Simulation summary

## F-terminated amorphous HfO2 (6.7 F nm⁻²), Si atom (bonded to 4 F, and to O of the surface) of intact adsorbed SiF4, coverage 0.84 per nm²
r2SCAN+rVV10 results
remark: one small patch, and a learned potential made the glass; the surface is metastable, as it has a lower form; a bond of the surface opens
distance from Si to its nearest bonded F neighbour: 1.58 Å
length of the longest silicon–fluorine bond: 1.76 Å
adsorbate–surface Si–O bond length: 1.64 Å
perpendicular height above the outermost heavy atom of the adsorbate-free substrate: -1.3 Å